DFT results

Y3RhIr2ZnSn2 (Amm2); r²SCAN; occupation n_3d per Zn atom: 10; DOS-weighted average of E − E_F over occupied Zn 3d states: -7.07 eV; occupation n_5s per Sn atom: 1.3; DOS-weighted average of E − E_F over occupied Sn 5s states: -8.01 eV; occupation n_5p per Sn atom: 2.8; DOS-weighted average of E − E_F over occupied Sn 5p states: -3.20 eV
MgTa4Pt5 (No. 123); r²SCAN; D(E_F): 0.39 per eV per atom
Cu3TiS4 (P-43m); HSE; calculated energy gap for one spin direction: 2.11 eV
Ag3AlTe4 (No. 121); r2SCAN+rVV10; lightness in the CIE L*a*b* color space: 32; CIELAB a*: 18; CIE b*: -23; CIELAB chroma C*: 29
Ba6IrAg (No. 163); r²SCAN; formation energy from the elements: -0.19 eV/atom
Ca6N3IF2 (P-3m1); r²SCAN; nearest-neighbour bond length d(Ca–N): 2.43 Å; nearest-neighbour bond length d(Ca–F): 2.62 Å; nearest-neighbour bond length d(Ca–I): 3.25 Å
C12H13N3O4S (No. 2); r2SCAN+rVV10 shifted to the HSE06 gap; refractive index at 589 nm for light polarized at 4° to b: 1.79; refractive index for 589 nm light polarised at an angle of 37° to the a-axis: 1.87; refractive index (589 nm, 37° from c): 2.12
Au4ZnGa (No. 36); r²SCAN; occupation n_4p per Ga atom: 2.4; DOS-weighted average of E − E_F over occupied Ga 4p states: -4.06 eV
potassium rhodizonate (KC3O3); r²SCAN; electron DOS effective mass: 6.1 m_e; effective conduction band density of states (300 K): 3.8e+20 cm⁻³; energy separation to the next conduction band: 0.00 eV; hole effective mass m_h*: 5.9 m_e; effective hole mass for density of states calculations: 7.7 m_e; effective density of states at the valence band edge at 300 K: 5.4e+20 cm⁻³
La3SbN2 (No. 59); r²SCAN; electron effective mass: 0.23 m_e
RbGd2F7 (Cmmm); HSE; calculated energy gap: 8.48 eV
ZrMoP (No. 189); r²SCAN; interband contribution to ε_2 at 3 eV: 26; interband contribution to ε_2 at 5 eV: 9.0
CaPu3Br8 (No. 166); r2SCAN+rVV10; magnetic moment at the Pu site: 5.48 μB
CrFe2Ir9 (P4/mmm); r²SCAN; G: 179 GPa; Young's modulus E: 448 GPa; Poisson's ratio (μ): 0.26; D_calc: 19 g/cm³; hydrostatic bulk modulus: 305 GPa; universal anisotropy index (5G_V/G_R + K_V/K_R − 6): 0.45
VSb2 (Fddd); r²SCAN; 3d-projected local density of states at the Fermi level per eV per vanadium atom: 0.69; 5s-projected local density of states at the Fermi level per eV per antimony atom: 0.020; 5p-projected local density of states at the Fermi level per eV per antimony atom: 0.14
Hf3Zr3NiSn2 (P-62m); r²SCAN; ρλ product along the least favorable axis: 44.4 ×10⁻¹⁶ Ω m²
Cs2Sr3I8 (No. 12); r2SCAN+rVV10 shifted to the HSE06 gap; photon energy at which the direct absorption coefficient reaches 1 μm⁻¹: 5.15 eV; calculated energy difference ΔE (absorption onset minus band gap): 0.12 eV; photon energy at which the direct absorption coefficient reaches 10 μm⁻¹: 5.55 eV; direct absorption coefficient at 589 nm: 0.00 per μm; limiting efficiency of a 0.5-micrometre-thick solar cell based on the direct absorption spectrum: 0.0 %
Bi2ZnTiO6 (No. 107); r²SCAN; basal-plane hole effective mass: 1.5 m_e; m_h* (∥ c): 11 m_e
Cs2TlRh3F12 (R-3m); r²SCAN; m_e* in the ab plane: 3.1 m_e
NiGaAtO6 (P-31c); r2SCAN+U; electron DOS effective mass: 0.33 m_e; effective conduction band density of states (300 K): 4.7e+18 cm⁻³; E(next same-spin CB) − E(lowest CB): 0.80 eV; hole effective mass m_h*: 3.3 m_e; effective hole mass for density of states calculations: 7.2 m_e; effective density of states at the valence band edge at 300 K: 4.9e+20 cm⁻³
Sr2Pd4InSn (No. 164); r²SCAN; lightness in the CIE L*a*b* color space: 76; CIELAB a*: -3; CIE b*: 12; CIELAB chroma C*: 12
Nb15Ru (No. 221); r²SCAN; average Bader volume per Nb atom: 17.5 Å³; average Bader volume per Ru atom: 20.9 Å³
MgZrP2 (No. 166); r²SCAN; bulk elastic modulus: 94 GPa
Ag3Bi2GeTe6 (No. 12); r2SCAN+rVV10; plasma energy: 3.09 eV; RMS Fermi velocity: 6.22 ×10⁵ m/s; electrical resistivity times electron MFP: 33.5 ×10⁻¹⁶ Ω m²; ω_p,min: 2.83 eV; largest intraband plasma frequency: 3.47 eV; resistivity × MFP along the best axis: 27.9 ×10⁻¹⁶ Ω m²
Y2AgAu3Ga4 (P-4m2); r²SCAN; principal EFG component V_zz at the Y site: 3.75 ×10²¹ V/m²; EFG asymmetry parameter η at the Y site: 0.08; principal EFG component V_zz at the Ag site: -1.42 ×10²¹ V/m²; EFG asymmetry parameter η at the Ag site: 0.00
Rb2YAcSe4 (No. 10); r2SCAN+rVV10; VB1–VB2 splitting: 0.00 eV
La2CuZnSi2 (No. 187); r²SCAN; principal EFG component V_zz at the La site: -2.07 ×10²¹ V/m²; EFG asymmetry parameter η at the La site: 0.00; absolute value of the nuclear quadrupole coupling constant of lanthanum: 10.3 MHz; La NQR frequency ν_NQR (highest line): 2.21 MHz; principal EFG component V_zz at the Cu site: 8.19 ×10²¹ V/m²; EFG asymmetry parameter η at the Cu site: 0.00
Cs2TlVI6 (No. 12); r2SCAN+U+rVV10; mean Bader effective charge Q_B of Cs: 0.85 e; mean Bader effective charge Q_B of Tl: 0.59 e; mean Bader effective charge Q_B of V: 1.45 e; mean Bader effective charge Q_B of I: -0.62 e
51R-SiC; r2SCAN + SOC; hole-band spin splitting: 0.00 meV; conduction-electron spin splitting: 0.00 meV
Y3Ag4SnS8 (R-3m); r²SCAN; occupation n_3p per S atom: 4.8; DOS-weighted average of E − E_F over occupied S 3p states: -3.35 eV
Hf2IrCu (No. 123), 193Ir Mössbauer spectrum; r²SCAN; iridium isomer shift referenced to metallic iridium: 1.78 mm/s
Pd6PtIn (C2/m); r²SCAN; interband contribution to ε_2 at 0.5 eV: 132; interband contribution to ε_2 at 0.75 eV: 71; interband contribution to ε_2 at 1 eV: 47; interband contribution to ε_2 at 1.25 eV: 35; interband contribution to ε_2 at 1.5 eV: 28; interband contribution to ε_2 at 2 eV: 18